DFT results

| Crystal | Space group | System | Method | Remark | γ_surf [J/m2] |
|---|---|---|---|---|---|
| Sc4RuCo | I422 | (100) surface, 12.5 Å thick layer | r2SCAN+rVV10 | - | 1.4 |
| Zr2AuC | Cmcm | (100) surface, 8.1 Å thick layer | PET-OMat-S (machine-learned potential) | - | 1.9 |
| Pt4PdZn5 | P4/mmm | (110) surface, 8.0 Å thick layer | r²SCAN | - | 1.8 |
| CoAl5 | P-3m1 | (11-20) surface, 8.4 Å thick layer | r²SCAN | doubtful: it includes the strain energy of another functional's geometry | 1.3 |
| CaAg3In | I4mm | (100) surface, 6.2 Å thick layer | HISS+SOC | doubtful: it includes the strain energy of another functional's geometry | 0.8 |
| Mg4Rh2Ag3 | P-3m1 | (0001) surface, 8.4 Å thick layer | mBEEF | - | 1.0 |
| Z phase (NbCrN) | - | (110) surface, 4.2 Å thick layer | optB88-vdW | doubtful: it includes the strain energy of another functional's geometry | 2.3 |
| Ag8Cu | C2/m | (001) surface, 10.7 Å thick layer | PBEsol | - | 1.2 |
| TiNb | P4/mmm | (110) surface, 14.5 Å thick layer | r²SCAN | - | 2.1 |
| Ta2CoAl3 | P6_3/mmc | (10-10) surface, 4.4 Å thick layer | HSE06 | doubtful: it includes the strain energy of another functional's geometry | 2.2 |
| TiAgIn | P63/mmc | (11-20) surface, 9.3 Å film | HSE12s | doubtful: it includes the strain energy of another functional's geometry | 1.2 |
| In3As2Sb | Cmc2_1 | (110) surface, 4.3 Å thick layer | PBEsol | - | 0.4 |
| Ru2PtAl3 | Cmmm | (100) surface, 8.4 Å thick layer | r2SCAN+D3(BJ) | - | 2.9 |
| LiBaBi | P6_3/mmc | (11-20) surface, 7.5 Å thick layer | mBEEF | doubtful: it includes the strain energy of another functional's geometry | 0.7 |
| HNiOCl | P63mc | (11-20) surface, 6.6 Å film | HISS | doubtful: it includes the strain energy of another functional's geometry | 0.4 |
| Sc5Co4Sn | P4/mmm | (110) surface, 4.3 Å thick layer | r²SCAN | doubtful | 1.5 |